perovskite-phase SrZrO$_3$ with Ga occupying 1 of the Zr sites and F occupying 1 of the O sites in 8 formula units, lowest-energy config. found, stress = 0, SG P1, pseudocubic a ≤ b ≤ c, single domain, 0 K, const. strain / DFT-PBEsol (remark: the same calculation in r2SCAN+rVV10 missed its lab check; the cell is polar, so this may be a frozen ferroelectric's response) / min. principal dielectric constant (static): 28.6 / median eigenvalue of the static permittivity tensor ε$_s$: 31.1 / largest principal zero-frequency dielectric constant: 41.1
perovskite CaTiO3 with 4 La for Ca and 4 Sc for Ti in 8 formula units, one quasi-random cell, stress-free, space group P1, pseudocubic axes a ≤ b ≤ c, single domain at 0 K and fixed strain / DFT (LDA) (remark: the same calculation in r2SCAN+rVV10 missed its lab check; the perovskite cell's tilts and polarity may come from its cation order; functionals disagree over twofold along one direction; the cell is polar, so this may be a frozen ferroelectric's response; r2SCAN+rVV10 overestimates undoped CaTiO3's permittivity) / min. principal dielectric constant (static): 50.5 / median eigenvalue of the static permittivity tensor ε$_s$: 119 / largest principal zero-frequency dielectric constant: 160
perovskite-phase BaTiO$_3$ with La occupying 1 of the Ba sites and Ga occupying 1 of the Ti sites in 8 formula units, one stress-free quasi-random supercell, space group: R3m, pseudocubic axes: a ≤ b ≤ c, single domain, temperature: 0 K, strain: fixed / DFT (LDA) (remark: the same calculation in r2SCAN+rVV10 missed its lab check; the cell is polar, so this may be a frozen ferroelectric's response) / min. principal dielectric constant (static): 101 / median eigenvalue of the static permittivity tensor ε$_s$: 175 / largest principal zero-frequency dielectric constant: 175
perovskite BaZrO$_3$ with 1 In_Zr and 1 Nb_Zr substitutions in 8 formula units, lowest-energy ordering found, stress-free, P$\bar{1}$ symmetry, pseudocubic a ≤ b ≤ c, single-domain clamped crystal at 0 K / DFT (LDA) (remark: the same calculation in r2SCAN+rVV10 missed its lab check; its symmetry isn't settled) / min. principal dielectric constant (static): 45.5 / median eigenvalue of the static permittivity tensor ε$_s$: 57.3 / largest principal zero-frequency dielectric constant: 62.5